Calculated properties

Within hybrid DFT (HSE06), substitutional Ni on the Al site in alpha-aluminium oxide (spin-polarized, total moment 2 μB at charge state -1 and 1 μB at charge state -2) (remark: such energies were too low in their lab check) is found to have a vertical photoionization energy for electron emission from charge state -2 of 2.59 eV and an E_em for hole capture at q = -2 (vertical, if radiative) of 5.53 eV.
Within r2SCAN-D4//rev-vdW-DF2, solid In2(C7H17N2O)2(Me)4 (C7H17N2O has SMILES CN(C)CC([O-])CN(C)C) (molecular crystal, space group P1̄, Z = 1 per primitive cell, ordered model of a disordered crystal) (remark: the same calculation in rev-vdW-DF2 missed its lab check on differences between like compounds; melting and decomposition are ignored; this method overstates metal-organics' vapor pressures, on average over tenfold; a very soft mode may overstate the entropy and pressure) is found to have a vapour pressure at 150 °C expressed as log₁₀(p/Pa) of 1.6.
A Ga atom (bonded to 4 O; 3.42 Å from the defect) at an O vacancy holding two H (charge +2; as one H on metal and a hydroxyl; the missing O was bonded to 2 In and 2 Ga; nearest metals Ga at 2.0 Å, In at 2.3 Å, Ga at 2.3 Å, In at 3.0 Å and In at 3.3 Å) in a-InGaO (In:Ga = 1:1) was studied in HSE06 on r2SCAN geometries (remark: such values missed their lab check; a learned potential made the glass), where its C_Q (e²qQ/h) of ⁷¹Ga equals -16.8 MHz.
An O atom (bonded to 2 In and 2 Zn; to 3 In and 2 Zn without the defect; 3.51 Å from the defect) at an O vacancy (charge +2; the missing O was bonded to 2 In and 2 Zn; nearest metals In at 2.4 Å, In at 2.4 Å, Zn at 2.5 Å, Zn at 2.5 Å and Zn at 2.8 Å) in a-InZnO (In:Zn = 1:2) was studied in DFT (r2SCAN) (remark: not checked against measurements; a learned potential made the glass; includes a lasting rearrangement of the glass; without the cell's charged background, about 0.2 eV higher per unit of positive charge; with the core hole its sign may differ), where its O 1s XPS binding energy shift (initial-state approximation) referenced to the mean of all O sites in the defect-free film equals -0.35 eV and its defect-induced initial-state shift in the O 1s binding energy of the same atom equals -0.38 eV.
Within harmonic transition-state theory on optB88-vdW//rev-vdW-DF2, the reaction H2O* → OH* + H* on Ir(111) precovered with 1.9 (Cp) per nm² (1.61 nm² cell) (remark: the same calculation in rev-vdW-DF2 missed its lab check on clean surfaces' barriers; the layer has a lower arrangement that the search missed; counts from the reactant's rearranged layer; the top may be too high, as its layer is in a higher form than the reactant's) is found to have a log10(k_rev/s⁻¹) at 300 °C, per site at unit coverages of 6.3 and a log10 of the probability of reaction per impinging gas molecule at 300 °C, provided the layer does not block it of -5.3.
Within PBEsol on HSE06 geometries, the complex formed by substitutional In on the Ga site and substitutional Mg on the Ga site in hexagonal gallium mononitride (charge 0, spin 1/2, about C1 symmetry, nucleus: Ga with 4 N at 1.91 to 1.96 Å, 1.91 Å from the atom with the most spin, the highest in isotropic coupling's size of 3 such) (remark: may not be the lowest state of this charge; the cell is far too small for this state; not a gapped ground state in this method; sensitive to the k-mesh) is found to have a ⁶⁹Ga quadrupole coupling constant of -11.3 MHz and a Voronoi spin population of the atom of 0.000 electrons.
initially bare monoclinic WO3(001), after replacing 0.9 O per nm² by 2 Cl each (1.08 nm² cell) was studied in r2SCAN+rVV10, where its E_HOMO of the slab's top half (vs. vacuum level) equals -7.95 eV and its E_CBM − E_vac for the slab's top half equals -6.73 eV.
Within rev-vdW-DF2, an ordered monolayer of the sulfonic acid C8H18O3S (R-SO3H → RSO3* + ½ H2, R = octyl) on bare Rh(111) (3.22 molecules per nm², 1 per cell) (remark: this kind of calculation missed its lab check) is found to have a monolayer height, measured from the uncoated surface's highest atom to the molecules' highest atom with H omitted of 9.6 angstrom.
An O atom (bonded to 1 In and 2 Zn; 3.30 Å from the defect) at an O vacancy (charge +2; the missing O was bonded to 1 In and 3 Zn; nearest metals In at 1.9 Å, Zn at 2.2 Å, Zn at 2.6 Å, Zn at 3.0 Å and Zn at 3.3 Å) in a-InZnO (In:Zn = 1:1) was studied in HSE06 on r2SCAN geometries (remark: such values missed their lab check; a learned potential made the glass; includes a lasting rearrangement of the glass; the sign means little, as η is near 1), where its ¹⁷O quadrupolar coupling constant C_Q equals 3.50 MHz.
Within harmonic transition-state theory on r2SCAN+rVV10//rev-vdW-DF2, the reaction HfI₄* + SiI₃* → HfI₃* + SiI₄* on Si-terminated HfSi(210) (axes b < c < a) (remark: the same calculation in rev-vdW-DF2 missed its lab check on barriers; an adsorbate has partly split; close to its periodic image, so may depend on the cell's size; the barrier may be too low, as DFT didn't follow the whole path; a much lower path may exist) is found to have a log10(k_f/s⁻¹) at 200 °C, per site at unit coverages of -2.1, a log10(k_f/s⁻¹) at 300 °C, per site at unit coverages of 0.4 and a log10(k_f/s⁻¹) at 400 °C, per site at unit coverages of 2.1.
dissociation of bis(trimethylsilyl)amide from MoF₅(hmds) in the gas phase (hmds: bis(trimethylsilyl)amido) was studied in ωB97M-V//ωB97X-D3(BJ) (remark: not checked against measurements), where its BDE at 0 K equals 2.32 eV.
Within HSE06-D3//r2SCAN+rVV10, XeF2 adsorbed on fluorinated anatase TiO2(101), with 5.2 terminal F and 5.2 bridging F per nm² (coverage 0.86 per nm², intact) (remark: not checked against measurements) is found to have an E_ad (negative values indicate attraction to the surface) of -0.34 eV.
Within HSE06 on r2SCAN+rVV10 geometries, polar Pca2₁ orthorhombic Hf₀.₅Zr₀.₅O₂ (on a (101) polar-phase template at +2% epitaxial strain, in its own energetically favored orientation, one Hf₁₆Zr₁₆O₆₄ quasirandom configuration) (remark: not checked against measurements) is found to have an energy difference from the polar Pca2_1 film, E − E_film(Pca2_1) of 0.0 meV per formula unit.
Within B2GP-PLYP-D3(BJ)//ωB97X-D3(BJ), the gas-phase ion-pair formation e⁻ + TeCl(OtBu) → TeCl⁻ + OtBu⁺ (rearranged) + e⁻ (remark: not checked against measurements) is found to have a thermodynamic threshold energy at 0 K of 5.93 eV.
Within HSE06 ΔSCF on r2SCAN+rVV10 geometries, a C atom (bonded to 3 H and C; one of 4 alike) of intact adsorbed SiH3(NiPr2) on bare monoclinic ZrO2(-111) (coverage 0.75 per nm²) (remark: its lab check passed, but had no case like this) is found to have an E_B(C 1s) (adsorbate-free surface E_vac = 0, calibrated to one experimental line) of 289.52 eV.
Within B3LYP-D4/C-PCM, the aqueous cleavage of the In-P bond of In(OH)2(H2O)-PH2 (a cluster model of InP) by HBr (3 further explicit waters, etchant at 1 mol/L, its parts already together, a path on which the metal first binds the new group) (remark: this method missed its lab check; the metal has fewer neighbors than in many solids, so may react far more easily than its film; the metal may hold too few waters; ωB97M-V's barriers on metals are below measured ones) is found to have a Gibbs energy change at 25 °C on going from the structure at the foot of the ωB97M-V barrier to the one at its top of 78.6 kJ mol⁻¹.
A free-standing 1.13 nm thick (100) film of HfN (space group Fm-3m) (5 atomic layers) was studied in PBEsol + non-self-consistent spin-orbit coupling on rescaled r2SCAN geometries, where its density of states at the Fermi level equals 0.266 states/(eV atom).
Within r2SCAN on HSE06 geometries, Ga on Hf's site next to La on Hf's site in HfZrO4 (space group Pc) (polar orthorhombic phase, Hf and Zr in alternate (001) planes, charge -1, spin 1/2, about C1 symmetry, nucleus: Hf with 7 O at 2.07 to 2.19 Å, 2.13 Å from the atom with the most spin) (remark: this charge is never the stable one) is found to have a Voronoi spin population of the atom of -0.008 electrons.
Within transition-state theory on RPBE with r2SCAN+rVV10's prefactor, a single Zr adatom on bare TaC(100) (remark: the same calculation in r2SCAN+rVV10 missed its lab check on barriers; only a scale, as the barrier is under 3 kT) is found to have a single-path hopping rate in the most favourable direction at 250 °C of 1.1e+11 s⁻¹ and a single-path hopping rate in the most favourable direction at 400 °C of 1.8e+11 s⁻¹.
a Ga vacancy near the In₀.₅Ga₀.₅As(110)/Al₂O₃ interface (interface 1, upper (110) surface of In₀.₅Ga₀.₅As adjoining Al₂O₃: site 5.0 Å within In₀.₅Ga₀.₅As, bonded to 4 As) was studied in hybrid DFT (HSE06) (remark: one site in one model; one charge is only metastable; the defect moves or rebonds away from this site; not converged with the cell's size; this method missed its lab check; includes rebonding), where its ε_vert(0→+1) − E_VBM(In₀.₅Ga₀.₅As) equals 0.39 eV, its E_rel (q: 0 → +1, after the vertical transition) equals 0.31 eV and its configuration coordinate displacement ΔQ for the +1/0 transition equals 9.2 amu^½ Å.
the reaction Ru(acac)2(CO)2* → Ru(CH3C(O)CHC(CH2)O)(acac)(CO)2* + H* on Ru(10-15) precovered with 5.9 Al per nm² (1.69 nm² cell, acac: acetylacetonate) was studied in harmonic transition-state theory on optB88-vdW//rev-vdW-DF2 (remark: the same calculation in rev-vdW-DF2 missed its lab check on clean surfaces' barriers; may be too fast, as any rise to the separated fragments isn't counted), where its log₁₀ of the forward rate constant k_f (s⁻¹) at 200 °C equals 6.8, its log₁₀ of the forward rate constant k_f (s⁻¹) at 300 °C equals 7.8, its log₁₀ of the forward rate constant k_f (s⁻¹) at 400 °C equals 8.5 and its log10 of the probability of reaction per surface impingement from the gas at 300 °C equals 0.0.
Within r2SCAN-D4//ωB97X-D3(BJ), gaseous Mg(OH)(Me-amd) (name: (N,N'-dimethylacetamidinato)(hydroxo)magnesium) (remark: not checked against measurements) is found to have a vertical ionization potential of 7.58 eV and an adiabatic ionization energy of 7.39 eV.
The etch step Cl2(g) → 2 Cl (each on 1 Cu), with the surface's Cu-Cu formed, and Cu-Cu and Cu-Cu parted (Cl2 breaking its Cl-Cl bond) on bare Cu2O(111) (1.24 nm² cell) was studied in HSE06-D3(BJ)//r2SCAN+rVV10 (remark: the surface is metastable, as it has a lower form), where its theoretical thin-slab bandgap (before the etch step, surface states included) equals 2.05 eV, its highest occupied level of the slab relative to the vacuum level before reaction equals -5.84 eV and its slab conduction band minimum (CBM) including surface states, relative to vacuum, before reaction equals -3.79 eV.
GaN in the flat-layer P6_3/mmc-type hexagonal structure (planarity imposed), with Mg on 8.33% and Si on 8.33% of cation sites (Ga₄₀Mg₄Si₄N₄₈ SQS supercell, one configuration, coherent with wurtzite (0001) at +2% biaxial strain) was studied in DFT (r2SCAN) (remark: not checked against measurements), where its a equals 3.240 angstrom and its lattice parameter c equals 4.814 angstrom.
Within LDA on PBEsol geometries, niobium atoms randomly occupying aluminum lattice sites in aluminium (Al) (space group Fm3̄m) (12.0 for every 100 atomic sites of the perfect crystal) is found to have a density of states at the Fermi level of 0.46 states/(eV atom).
An O atom (of a hydroxyl; neighbours Ga at 1.93 Å (which has 5 O), Ga at 2.11 Å (6 O), In at 2.62 Å (6 O); H at 0.982 Å; 0.98 Å from the defect) at interstitial H (charge +1; as a hydroxyl; nearest metals Ga at 2.4 Å, In at 2.6 Å, Ga at 2.6 Å, In at 2.9 Å and In at 2.9 Å) in a-InGaZnO (In:Ga:Zn = 3:1:1) (spectrum broadened by 1 eV, photon energies calibrated using the experimental ZnO peak) was studied in LAK with a full core hole on r2SCAN geometries (remark: not checked against measurements; a learned potential made the glass), where its O K-edge absorption cross section at the 1st of 2 peaks equals 1.26 Mb and its O K-edge XAS intensity at the top of peak 2 of 2 (as a cross section) equals 0.44 Mb.
Within ωB97X-D3(BJ), the In(CH₃)₂F···SiF₃CH₃ product complex formed by gas-phase ligand exchange between In(CH₃)₃ and SiF₄ (spin multiplicity 1) is found to have an In–C distance (bond broken in the reaction) of 4.34 angstrom, a Mayer bond index of the In-C bond that the reaction cleaves of 0.00, a Si–F distance (bond broken in the reaction) of 1.92 angstrom, a Mayer bond index of the Si-F bond that the reaction cleaves of 0.54, a distance between the In and F atoms that become bonded in the reaction of 2.13 angstrom and an In-F MBO (bond formed on reaction) of 0.36.
substitutional C on an O site with added H near the amorphous HfO₂/amorphous In₂O₃ interface (at a depth of 6.4 Å in amorphous In₂O₃ from interface 1) was studied in HISS (remark: one site in one model; includes a wider rearrangement of the stack; an unsure charge correction; its depth differs with its charge; not checked against measurements), where its reaction energy of passivation with H₂ as the atomic reservoir, E_F at midgap of amorphous In₂O₃ (negative if exothermic) equals -2.42 eV.
A Ga vacancy with added H (charge -2; 3.0 Å into the amorphous InGa3Zn2O8 from the interface; nearest its centre are H at 0.4 Å, O at 1.2 Å and O at 1.9 Å) in a stack of a-HfO₂ on a-InGa₃Zn₂O₈ was studied in PBEsol on HSE06 geometries (remark: atoms' shifts narrowly missed their lab check; one small model of the interface; includes a wider rearrangement of the stack; an unsure alignment), where its initial-state In 3d core-level shift (CLS) in binding energy due to the defect for a single atom at 3.0 Å from its centre (lower in value of 2 inequivalent sites there) equals -0.38 eV, its initial-state In 3d core-level shift (CLS) in binding energy due to the defect for a single atom at 3.0 Å from its centre (higher in value of 2 inequivalent sites there) equals -0.05 eV, its initial-state O 1s binding energy shift due to the defect, for a single atom 3.0 Å from the defect centre equals 0.39 eV, its initial-state O 1s binding energy shift due to the defect, for a single atom 3.1 Å from the defect centre equals 0.17 eV, its initial-state In 3d binding energy shift due to the defect, for a single atom 3.2 Å from the defect centre equals -0.42 eV and its initial-state O 1s binding energy shift due to the defect, for a single atom 3.2 Å from the defect centre equals 0.08 eV.
Within harmonic transition-state theory on RPBE//rev-vdW-DF2, the surface reaction MoBr₄(a) → MoBr₃(a) + Br(a) on the Si termination of hexagonal MoSi₂(101̄1) (remark: the surface itself rearranges; it probably has a faster way to split) is found to have a log₁₀ of the forward rate constant k_f (s⁻¹) at 200 °C of 11.7, a log₁₀ of the forward rate constant k_f (s⁻¹) at 300 °C of 11.9, a log₁₀ of the forward rate constant k_f (s⁻¹) at 400 °C of 12.0, a log10(k_rev/s⁻¹) at 300 °C, per site at unit coverages of 6.9 and a log10 of the probability of reaction per surface impingement from the gas at 300 °C of 0.0.
Within RPBE//rev-vdW-DF2, the reaction Co(iPr-amd)2* → Co(iPr-amd)* + iPr-amd* on Co/Si-terminated CoSi(100) precovered with 1.9 N(CH3)2 per nm² (1.56 nm² cell, iPr-amd: N,N'-diisopropylacetamidinate) (remark: the barrier may be far too high, as the path may not begin at the reactant's lowest pose; the surface itself rearranges; the layer rearranges into a higher form than its reference, and a lower one may exist; only an estimate, as no saddle converged; may be bound too weakly, as this method favours another spin) is found to have an apparent activation barrier, referenced to the gas-phase reactant of 4.77 eV.
C on Al's site in wurtzite AlN (space group P63mc) (net spin 1 μB at charge 0 and 0 μB at charge -1) was studied in DFT (r2SCAN) (remark: such values missed their lab check), where its structural relaxation energy of the q = 0 state from the atomic positions of the q = -1 state equals 1.69 eV, its S (q = 0, from the q = -1 geometry) equals 35, its effective mode energy in charge state 0, one-dimensional 0/-1 configuration coordinate equals 45 meV, its structural relaxation energy of the q = -1 state from the atomic positions of the q = 0 state equals 1.63 eV, its S (q = -1, from the q = 0 geometry) equals 20 and its effective mode energy in charge state -1, one-dimensional 0/-1 configuration coordinate equals 78 meV.